Computed values

Compound & Symmetry & System & Method & Result \\
\hline
rock-salt strontium polonide & - & temperature: 300 & r2SCAN meta-GGA & κ$_{L}$,c(300 K) from DFT (r2SCAN) + phonon BTE 6.29 W/m·K \\
Ga4GeSb2Se & I-4 & temperature: 300 & r2SCAN meta-GGA & κ$_{L}$,c(300 K) from DFT (r2SCAN) + phonon BTE 9.20 W/m·K \\
tetragonal MgInGaTe$_{4}$ & #82 & temperature: 300 & r2SCAN meta-GGA & κ$_{L}$,c(300 K) from DFT (r2SCAN) + phonon BTE 3.14 W/m·K \\
rhombohedral BiScTe$_{3}$ & #160 & - & r2SCAN+rVV10 & κ$_{L}$,c(300 K) from DFT (r2SCAN) + phonon BTE 0.97 W/m·K; phonon mean free path at 50% cumulative lattice thermal conductivity at room temperature (BTE, r2SCAN) 36.4 nm; relative weight of four-phonon processes in the scattering of heat-conducting phonons at room temperature (r2SCAN Boltzmann transport) 7.6 % \\
orthorhombic La$_{2}$SnO$_{5}$ & #62 & temperature: 300 & r2SCAN meta-GGA & κ$_{L}$,c(300 K) from DFT (r2SCAN) + phonon BTE 3.15 W/m·K \\
monoclinic CuMgInTe$_{3}$ & #9 & temperature: 300, grain: 20 & r2SCAN meta-GGA & κ$_{L}$,c(300 K) from DFT (r2SCAN) + phonon BTE 5.79 W/m·K \\
trigonal AlGeO$_{3}$ & #162 & temperature: 300, grain: 5 & r2SCAN meta-GGA & κ$_{L}$,c(300 K) from DFT (r2SCAN) + phonon BTE 32.87 W/m·K \\
orthorhombic AgMgGaTe$_{3}$ & #20 & temperature: 300, grain: 20 & r2SCAN meta-GGA & κ$_{L}$,c(300 K) from DFT (r2SCAN) + phonon BTE 2.18 W/m·K \\